First-principles data

DFT (r2SCAN) gives GeHfN2O in Cm a mean electron mass of 0.43 m_e.

optB88-vdW predicts that Pb4SnSe3Te2 in R3m has a mean electron mass of 0.15 m_e.

DFT (PBEsol) gives CsHgBiF6 in P312 (remark: doubtful) a mean electron mass of 6.13 m_e.

r2SCAN+SOC predicts that K3Ag3Sb2 in R-3m has a mean electron mass of 0.28 m_e.

rMGGAC gives Rb2MgSnSe4 in I-4 (remark: doubtful: the run may have ended in a false, metastable or unconverged electronic or spin state) a mean electron mass of 0.51 m_e.

r2SCAN+D4 gives Na4AuI2Cl in P2/m a mean electron mass of 0.37 m_e.

DFT (PBEsol) predicts that NaSbTi2O6 in C2/m has a mean electron mass of 1.32 m_e.

TASK gives Rb2HfCl4Br2 in I4/m (remark: doubtful) a mean electron mass of 2.91 m_e.

HSE12s gives Cd3AsClI2 in Pm a mean electron mass of 0.19 m_e.

hybrid DFT (HSE06) predicts that Ag2ZnTiS3Te in Cm has a mean electron mass of 1.22 m_e.

WC gives CsRbAu2F8 in Imm2 (remark: doubtful) a mean electron mass of 2.43 m_e.

r2SCAN+SOC predicts that MgBeHg2Te4 in I-42m has a mean electron mass of 0.09 m_e.